Simulation summary

* tetragonal Nb6IrAu [P-4m2], SL with (m, n) = (2, 2): DFT-LDA energy of formation -0.27 eV/atom
* Hg2MgZnS4 [P3m1], 1 + 1 superlattice: DFT (PBEsol) hole mass (harmonic mean over directions) 0.228 m_e